Simulation summary

We ran rev-vdW-DF2 on cyclo[C(CHCH2)CHCHCHCH] adsorbed on Ru/Si-terminated CsCl-type RuSi(110) precovered with 14.4 Si per nm² (0.97 nm² cell) (remark: the surface itself rearranges; the layer rearranges into a higher form than its reference, and a lower one may exist) and found that its net atoms-in-molecules (AIM) charge of the adsorbate is -2.70 e, its work function shift upon adsorption is -0.39 eV and its highest-frequency harmonic mode of the adsorbate is 3075 cm^-1.

We ran HSE06 ΔSCF on r2SCAN+rVV10 geometries on a Cl atom (in Cl5Si2; bonded to Si; Cl-Si 2.23 Å) of the adsorbed product of the step O-H* + Si2Cl6 → O-Si(SiCl3)Cl2* + HCl (SiCl3 = trichlorosilyl) on hydroxylated m-HfO2(001) slab with 7.6 bridge-bonded OH per nm² of surface (coverage 0.95 per nm²) (remark: its lab check passed, but had no case like this; the product may have lower forms) and found that its Cl 2p3/2 binding energy (referenced to the vacuum level of the adsorbate-free surface, calibrated to one measured line) is 203.19 eV.

We ran CCSD(T)//ωB97X-D3(BJ) on the gas-phase dissociative electron attachment e⁻ + ZrCl3(NCO) → ZrCl2(NCO)⁻ + Cl (remark: not checked against measurements; a ground state's spin is unsure) and found that its thermochemical onset at 0 K is 3.48 eV.

When a Zn atom (neighbours O at 1.92, 1.93, 1.99 and 2.10 Å; nearest metal Zn at 2.98 Å) in amorphous InZnO_x (In/Zn = 1/1) (defect-free, quenched sample 5) is calculated with r²SCAN (remark: not checked against measurements; a learned potential made the glass), the initial-state Zn 1s core-level binding energy shift relative to the Zn average in the defect-free film is -0.23 eV.

When an O atom (bonded to 3 Hf at 2.09 to 2.18 Å; 1.1 Å from the defect's centre; 1.9 Å into the amorphous HfO2 from the interface) at an O vacancy (charge +2; 1.1 Å into the amorphous HfO2 from the interface) in a stack of a-HfO2 on monolayer WS2 is calculated with r2SCAN ΔSCF on HSE06+D3(BJ) geometries (remark: atoms' shifts narrowly missed their lab check; one small model of the interface; atoms move off their sites; the defect has rebonded away from its first site), the O 1s chemical shift from the average binding energy in the bulk-like region of the amorphous HfO2 in the absence of the defect is 0.44 eV.

We ran RPBE at r2SCAN's lattice on the H_i–Vac_O complex in quartz-type GeO2 (charge -1, C2 symmetry, local vibrational mode: the 2nd highest of 4, a bend or wag of H across its bond to O) (remark: the structure may be metastable in r2SCAN) and found that its harmonic wavenumber is 1045 cm^-1.

When 3C-SiC (F-43m) at a substitutional S doping level of 7.6×10²⁰/cm³ (1.56% of Si sites) (periodic array of neutral dopants, at the undoped r2SCAN lattice, site symmetry -43m, no spin-orbit coupling) is calculated with LAK on r2SCAN geometries (remark: the same calculation in HSE06 missed its lab check; another form is close in energy, and other methods may prefer it), the calculated ΔE_g (undoped host, same electron density, jellium background) is -0.051 eV, the optical effective mass of the undoped host with the same number of electrons added in a jellium background is 0.377 m_e and the Drude plasma frequency of the pristine host with the same electron concentration and a uniform compensating background is 2.35 eV.

When the Si_Ga–Ca_Ga complex in wurtzite GaN [P63mc, No. 186] (charge +1, spin 1/2, about C1 symmetry, nucleus: Ga with 4 N at 1.93 to 1.96 Å, 1.96 Å from the atom with the most spin) is calculated with DD-PBE0 on HSE06 geometries (remark: the isotropic part lacks core polarization), the A_iso(⁶⁹Ga) is -93.5 MHz and the Ga-69 dipolar hyperfine constant A_dip (A∥ = A_iso + 2A_dip) is 1.86 MHz.

We ran ωB97M-V//ωB97X-D3(BJ) on the gas-phase ligand exchange Sc(Me-amd)Cp2 + SiH3N(CH3)2 → Sc(N(CH3)2)Cp2 + SiH3N(C(CH3)(NCH3))(CH3) (Me-amd: N,N'-dimethylacetamidinate) (remark: not checked against measurements) and found that its TS enthalpy at 298 K relative to separated reactants (singlet pathway, step 2 of 2) is 59.0 kJ/mol.

When a regular Si-Si bond with an added F atom near the SiO2/Si0.75Ge0.25(001) interface, Si0.75Ge0.25 strained to Si (1.5 Å into the Si0.75Ge0.25 from interface 1) is calculated with TASK (remark: one site in one model; one charge is only metastable; the passivant doesn't stay bonded at the defect; the defect moves or rebonds away from this site; its depth differs with its charge; the same calculation in HSE06 missed its lab check), the defect transition level (+1/0) above E_V of Si0.75Ge0.25 is -0.34 eV.

We ran r²SCAN on Pt diffusion within the Σ5 symmetric tilt grain boundary with (310) boundary plane and [001] tilt axis in fcc Rh (remark: this method missed its lab check; may depend on the cell's width) and found that its platinum interstitial or interstitialcy migration barrier in the [001] direction is 0.53 eV.

We ran B3LYP-D4/C-PCM on the second transition state in the aqueous cleavage of the Si-O bond of Si(CH=CH2)(CH3)2-OSiH3 (a cluster model of a silylated oxide or low-k film) by OH⁻ (3 further explicit waters, etchant at 1 mol/L, associative path; at this point: Si-O breaks) and found that its length of the Si–O bond to the leaving group is 2.293 Å and its imag. freq. (abs. value) is 118 cm^-1.

When the Ti_Si–C_Si complex in beta-Si3N4 (net spin 1 μB at charge +1 and 0 μB at charge 0, in a metastable form at charge +1) is calculated with HISS (remark: such barriers missed their lab check, and real ones can be far lower), the classical hole capture barrier at charge 0 from the configuration coordinate diagram is 0.04 eV and the activation barrier for capture of a hole at charge 0, Marcus model is 0.05 eV.

When substitutional Mg on the Mo site in amorphous Mo2C (mean over sites) is calculated with r²SCAN (remark: not checked against measurements; a learned potential made the glass), the substitutional defect formation energy (bulk Mg and bulk Mo reservoirs) is 0.66 eV.

When an N atom (bonded to 2 C and Si) of intact adsorbed SiMe2(NMe2)2 on pristine Cu2O(111) (coverage 0.81 per nm²) is calculated with HSE06 ΔSCF on r2SCAN+rVV10 geometries (remark: its lab check passed, but had no case like this; another termination may be more stable; the surface is metastable, as it has a lower form), the N 1s binding energy (referenced to the vacuum level of the adsorbate-free surface, calibrated to one measured line) is 404.06 eV.

When Ca-substituted GaAs (F-43m, Ga-site dopant fraction 6.25%, dopant concentration 1.4×10²¹ cm⁻³) (periodic array of neutral dopants, at the undoped r2SCAN lattice, no spin-orbit coupling) is calculated with LAK on r2SCAN geometries (remark: not checked against measurements), the rigid-band E_V − E_F of the undoped host at the same hole density is 0.342 eV and the DOS at the Fermi level in the rigid-band approximation (undoped host, same hole density) is 6.5e+21 per eV per cm³.

When reconstructed α-cristobalite SiO2(101) bearing NH2, after adsorption of 0.6 HCl/nm² (1.63 nm² cell) is calculated with r2SCAN+rVV10 (remark: from a provisional projection; the surface is metastable, as it has a lower form), the ICOHP(H-N), mean for added H bonded to 1 N is -8.55 eV and the average covalent bond order ICOBI between H and N for newly added H bonded to 1 N is 0.85.

We ran HSE on Hf-site C near the a-HfO2/a-SiO2 interface (0.1 Å into the amorphous SiO2 from interface 2, at a site bonded to 7 O) (remark: one site in one model; a metastable level; includes a wider rearrangement of the stack; not converged with the cell's size; this method missed its lab check; includes rebonding) and found that its charge transition level above the a-HfO2 VBM for +1 → 0, at the fixed geometry of the initial charge state is 2.49 eV, its ionic relaxation energy in charge state 0 after a vertical transition from charge state +1 is 1.82 eV and its 1D configuration coordinate offset ΔQ, charge states +1/0 is 7.6 amu^½ Å.

We ran LAK on r2SCAN geometries on a Zn atom (bonded to 4 O; 3.48 Å from the defect) at an O vacancy (charge +2; the missing O was bonded to 2 Ga and 2 Zn; nearest metals Zn at 2.1 Å, Ga at 2.2 Å, Ga at 2.5 Å, Zn at 2.6 Å and Zn at 3.1 Å) in amorphous GaZnO_x (Ga/Zn = 1/2) (remark: such values missed their lab check; a learned potential made the glass; includes a lasting rearrangement of the glass) and found that its ⁶⁷Zn quadrupolar coupling constant C_Q is 32.7 MHz.

When an ordered monolayer of the carboxylic acid C13H10O2 (R-COOH → RCOO* + H*, R = biphenyl-4-yl, H* on a surface anion) on uncoated rutile-phase TiO2(110) (2.61 molecules per nm², 1 per cell) is calculated with BEEF-vdW on rev-vdW-DF2 geometries (remark: not checked against measurements; sensitive to the slab's thickness), the energy of reaction per attached molecule starting from the unfunctionalised substrate and the gas (negative if downhill) is -1.62 eV.

When a Zn atom (bonded to 4 O; 3.85 Å from the defect) at an O vacancy holding two H (charge 0; as two H on metals; the missing O was bonded to 2 Ga and 1 Zn; nearest metals Ga at 1.8 Å, Ga at 2.1 Å, Zn at 2.1 Å, Ga at 3.5 Å and Zn at 3.7 Å) in amorphous GaZnO_x (Ga/Zn = 1/1) is calculated with HSE06 on r2SCAN geometries (remark: such values missed their lab check; a learned potential made the glass), the ⁶⁷Zn quadrupolar coupling constant C_Q is 22.0 MHz.

We ran r2SCAN+rVV10 on an isolated Al adatom at the B-type step (triangular microfacet) on Ru(0001) (remark: this method missed its lab check on barriers; the slab's magnetism may be an artefact) and found that its diffusion barrier for hops on the terrace above the step is 0.215 eV, its activation energy for adatom hopping along the foot of the step is 0.296 eV and its Ehrlich–Schwoebel barrier for hopping (step-descent saddle energy minus terrace saddle energy) is 0.584 eV.

We ran harmonic transition-state theory on optB88-vdW//rev-vdW-DF2 on MoO2Br2* dissociation into MoO2Br* and Br* on Si-terminated Mo3Si(110) with 17.7 preadsorbed Mo atoms per nm² (1.35 nm² cell) (remark: the same calculation in rev-vdW-DF2 missed its lab check on clean surfaces' barriers; may be too fast, as any rise to the separated fragments isn't counted) and found that its log₁₀ of the surface reaction probability per collision from the gas phase at 300 °C is 0.0.

We ran HSE on the Ga_Al–C_O complex in corundum (Al2O3) (charge +3, spin 1/2, about C1 symmetry, nucleus: Al with 5 O at 1.76 to 2.08 Å and 1 C at 2.16 Å, 2.16 Å from the atom with the most spin) and found that its aluminum-27 nuclear quadrupole coupling eQV_zz/h is 5.97 MHz, its quadrupolar asymmetry parameter η_Q is 0.82, its Voronoi spin population of the atom is 0.037 electrons, its s-orbital spin population in the atom's PAW sphere is 0.003 electrons, its l = 1 component of the spin population in the atom's PAW sphere is 0.008 electrons and its d-orbital spin population in the atom's PAW sphere is 0.007 electrons.

We ran LC-ωPBE-D3(BJ)/SMD//B3LYP-D4 on the aqueous cleavage of the Ge-O bond of Ge(GeH3)(OH)2-OGeH3 (a cluster model of germanium's native oxide) by water (3 further explicit waters, in pure water, associative path) (remark: this method missed its lab check) and found that its ΔG‡ at 25 °C (maximum rise in G from the reactants or any prior minimum) is 91.6 kJ/mol and its log10 of the per-bond transition state theory rate in s⁻¹ at 25 °C in pure H2O is -3.3.

When gaseous Ru(NH2)2Cl4 is calculated with PW6B95-D3(BJ)//ωB97X-D3(BJ) (remark: the singlet is spin-contaminated, so the true gap may be twice this; spin-contaminated; a species has a lower, rearranged form), the singlet–triplet gap (E_S − E_T) is 1.9 kJ/mol.

When cleavage on the (211) plane of F1 Li1 [Fm-3m, No. 225] is calculated with r²SCAN (remark: this method missed its lab check; the clean faces are a reconstruction, which may need heat to form; leaves out plastic flow and lattice trapping), the mode I critical stress intensity factor from the Griffith criterion, minimized over crack-front directions is 0.51 MPa m^0.5 and the ideally brittle (Griffith) mode I toughness, maximised over crack front orientation is 0.52 MPa m^0.5.

When the exchange reaction RuH2F3(g) + SiH4(g) → RuH3F2(g) + SiH3F(g) is calculated with ωB97X-D3(BJ) (remark: a species has a lower, rearranged form; a species is a high-lying doublet, not what would really form), the distance between the Ru and F atoms of the reacting bond in the first reactant is 1.80 Å, the Mayer bond order of the reacting Ru-F bond in the first reactant is 0.85 and the Ru Hirshfeld charge (first reactant) is 0.71 e.

We ran r²SCAN on Y migration by the vacancy mechanism in Ta [Im-3m] (on Ta's site, paired with a vacancy of Ta) (remark: this method missed its lab check on differences between solutes; may not be converged with the cell's size) and found that its intrinsic diffusion activation energy (equilibrium vacancies) is 3.08 eV and its diffusion activation energy at constant vacancy concentration is -0.09 eV.

We ran transition-state theory on PBEsol on an isolated Ru adatom at the B-type step (triangular microfacet) on Pd(111) (remark: the same calculation in r2SCAN+rVV10 missed its lab check on barriers; the adatom is metastable, as it's lower once it enters or rearranges the surface; the prefactor is assumed, and may be tenfold off; only a scale, as the barrier is under 3 kT) and found that its single-path rate of adatom descent at the step via atomic exchange at 25 °C is 2.4e+12 s⁻¹, its single-path rate of adatom descent at the step via atomic exchange at 100 °C is 2.4e+12 s⁻¹, its single-path rate of adatom descent at the step via atomic exchange at 250 °C is 2.4e+12 s⁻¹ and its single-path rate of adatom descent at the step via atomic exchange at 400 °C is 2.4e+12 s⁻¹.

We ran HISS on interstitial O near the Al2O3/Ge(001) interface (0.1 Å into the amorphous Al2O3 from interface 2, the lower (001) face of Ge against Al2O3, bonded to 1 Al + 2 Ge at charge 0, bonded to 2 Ge at charge -2, Fermi level at the VBM of Ge, against O2 molecules) (remark: one site in one model; includes a wider rearrangement of the stack; its rebonding leaves an atom further out short of a bond; the defect moves or rebonds away from this site; not converged with the cell's size; not checked against measurements) and found that its E_form(q = -1) is 0.10 eV and its E_form(q = -2) is 0.79 eV.

We ran ωB97X-D3(BJ) on the gas-phase silylation PtCl2(CO)2 + SiHCl3 → Pt(SiCl3)Cl(CO)2 + HCl and found that its distance between the newly bonded Pt and Si atoms in the first product is 2.31 Å, its BO_Mayer(Pt–Si) of the new bond in product 1 is 0.91, its Hirshfeld atomic charge of platinum in product 1 is 0.21 e, its H-Cl bond length in the second product (bond formed by the reaction) is 1.28 Å and its Mayer bond index for the H-Cl bond formed in the second product is 0.99.